Sr4Sn11TcO16 (#6) / DFT-r2SCAN (remark: the magnetic order is undecided) / max. atomic moment 1.58 μ_B / magnetic polarization J 0.06 T / lowest energy among non-FM spin configurations, referenced to FM -0.1 meV per magnetic atom
PbTiS2 (#166) / DFT-r2SCAN / ΔEf -1.19 eV/atom
MgMnF5 (#2) / r2SCAN+rVV10 / density 3.40 g/cm3 / signed distance to the hull of all other phases (positive above) 42 meV atom⁻¹ / cohesive energy (E_coh) 4.64 eV/atom
MgCuGa (#38) / DFT-r2SCAN / atomic volume 15.4 A^3/atom
GaAlAsP (#160), substitutional titanium on the aluminum site / r2SCAN, against HSE06's band edges / donor ionization energy ΔED from the conduction band edge 1.08 eV / acceptor level above the VBM 1.70 eV / deepest defect level measured from the nearest band edge 1.01 eV
HfZrCuSi4 (Cmcm), (021) surface / DFT-r2SCAN / E_surf 1.84 J m⁻²
BiSc3S6 (#62) / DFT-r2SCAN / net magnetic moment μ 0.00 μB per atom
Pr3Si2 (#127) / DFT-r2SCAN / atomic volume 27.2 A^3/atom
triclinic CuWO4 (P-1) / DFT-r2SCAN / G-modulus 57 GPa / E-modulus 148 GPa
Pb2Nb2O7 (010) surface (#36) / DFT-r2SCAN / E_vac − E_CBM (semilocal DFT) 3.72 eV / ionization potential (semilocal DFT) 6.78 eV
TlAg2GaTe4 (101) surface (#82) / r2SCAN+rVV10 / E_surf 0.38 J m⁻²
ScHf36Si17C18 (P-6m2) / DFT-r2SCAN / G-modulus 113 GPa / E-modulus 276 GPa
NaSrFe4As4 (#65) / DFT-r2SCAN / density 5.36 g/cm3 / signed distance to the hull of all other phases (positive above) 3 meV atom⁻¹ / cohesive energy (E_coh) 3.77 eV/atom / total DOS at the Fermi energy 0.45 per eV per atom
Y2Mo2O7 (Fd-3m) / DFT-r2SCAN / net magnetic moment μ 0.36 μB per atom
CaPt2Al2 (I4/mmm) / DFT-r2SCAN / atomic volume 18.7 A^3/atom
Tl3SbO4 (#173) / DFT-r2SCAN / ε_elec from r2SCAN 4.81
W7Mo24Fe (Fm-3m) / DFT-r2SCAN / bulk modulus B 277 GPa
Co4Ir (#87) / DFT-r2SCAN / ΔEf 0.02 eV/atom
Co3Rh (#187) / DFT-r2SCAN / atomic volume 11.7 A^3/atom
TiPtAl (11-24) surface (#194) / DFT-r2SCAN / E_surf 1.79 J m⁻²
In2BiSe (R-3m) / r2SCAN+rVV10 / ΔEf -0.25 eV/atom
NbTe3 (#63) / r2SCAN+D4, harmonic / lowest zone-center optical phonon frequency from r2SCAN (imaginary modes shown as negative) 59 cm^-1 / highest zone-centre mode frequency from r²SCAN, neglecting LO–TO splitting 228 cm^-1 / lowest r2SCAN vibrational frequency among modes that double the unit cell (negative for an imaginary mode) 20 cm^-1 / r2SCAN most negative phonon frequency (0 if no imaginary modes) 0 cm^-1 / maximum phonon wavenumber at the r2SCAN level 231 cm^-1 / average phonon frequency ⟨ω⟩ calculated with r2SCAN 126 cm^-1
Zr4RuPd (P4/mmm), (001) surface / DFT-r2SCAN / E_surf 1.71 J m⁻²
AgCd2AlS4 (101) surface (#121) / DFT-r2SCAN / E_surf 0.50 J m⁻²
příbramite (CuSbSe2) (Pnma) / r2SCAN+rVV10 / computed energy band gap 0.71 eV; vs measured: band gap 1.09 eV (approximate value)
Be31CrO32 (#8) / DFT-r2SCAN (remark: the magnetic order is undecided) / max. atomic moment 2.90 μ_B / magnetic polarization J 0.10 T / lowest energy among non-FM spin configurations, referenced to FM 0.0 meV per magnetic atom
BiNi7S16 (#148) / r2SCAN, harmonic / lowest zone-center optical phonon frequency from r2SCAN (imaginary modes shown as negative) 69 cm^-1 / highest zone-centre mode frequency from r²SCAN, neglecting LO–TO splitting 467 cm^-1 / lowest r2SCAN vibrational frequency among modes that double the unit cell (negative for an imaginary mode) 58 cm^-1 / r2SCAN most negative phonon frequency (0 if no imaginary modes) 0 cm^-1 / maximum phonon wavenumber at the r2SCAN level 467 cm^-1 / average phonon frequency ⟨ω⟩ calculated with r2SCAN 224 cm^-1
Sc3S2 (#166) / DFT-r2SCAN / net magnetic moment μ 0.17 μB per atom
NaNi3O5 (P21/m) / DFT-r2SCAN / atomic volume 9.5 A^3/atom
BiSeCl (bismuth selenochloride) (#62) / r2SCAN+rVV10 / ΔEf -0.82 eV/atom
TiZnGa2 (111) surface (#123) / DFT-r2SCAN / r²SCAN adsorption energy of H -0.42 eV / r²SCAN adsorption energy of S -2.00 eV / r²SCAN adsorption energy difference ΔE_H* − ΔE_S* 1.58 eV
TiSnO4 (#113) / DFT-r2SCAN / ΔEf -2.56 eV/atom